DFT results

Hf2O3 in #115 (spin-restricted) was studied in DFT (r2SCAN), where its formation energy per atom equals -3.3 eV per atom.
MgSO3·5H2O in #1 was studied in r2SCANh, where its formation energy per atom equals -1.3 eV per atom.